With EAM (force field), we obtain for the (101) FeCoPd4 surface (P4/mmm) (t_film = 10.5 Å) a surface formation energy of 1.92 J m-2.